r2SCAN+rVV10 gives a free-standing (001) slab of polar orthorhombic (Pca21) HfO₂ with 6 cation layers (1×2 slab, polar c axis, 3 added F⁻ at the positive face and as many F on O sites at the negative face per 52 Å² cell) (remark: not checked against measurements) an energy of the uncleaved crystal above the bulk monoclinic phase (space group P21/c) of 44.8 meV per cation. one-shot HSE06 on r2SCAN+rVV10 orbitals and geometries predicts that a free-standing (111) slab of polar orthorhombic (Pca21) Hf₀.₅Zr₀.₅O₂ with 5 cation layers (spontaneous polarization along c, Hf and Zr on alternating atomic planes, 2:1 F-for-O exchange, 4 O replaced per 45 Å² of each surface) (remark: not checked against measurements) has an energy of the uncleaved crystal above the bulk monoclinic phase (space group P21/c) of 66.1 meV per cation and a Δ(E_vac − E_VBM) relative to the bare film (bulk VBM, mean of the two faces) of 1.69 eV.